Compound, Space group, Case, Theory, Frequency at 50% cumulative lattice thermal conductivity for 100 nm grains [cm-1], Frequency at 90% cumulative lattice thermal conductivity for 100 nm grains [cm-1]
CoSrOSe, P6₃mc, at 300 K, DFT-r2SCAN, 81, 147